r2SCAN+rVV10 with HSE06 band edges gives Zr-site Sc in CdI2-type zirconium(IV) selenide a (0/-1) acceptor level above the valence band of 0.01 eV and a (0/-1) acceptor level below the conduction band of 0.96 eV.

HSE06 gives Mg-site Al in BaAg2MgV2O8 in P-3 a (+1/0) donor level above the valence band of 3.27 eV and a (+1/0) donor level below the conduction band of 1.15 eV.